Simulation summary

Q: What does r²SCAN give for FeRh5Al6 (Immm)?
A: The density is 7.85 g/cm³, the energy above competing phases is 2 meV/atom, the cohesive energy is 5.46 eV/atom and the states at Fermi level is 0.18 per eV per atom.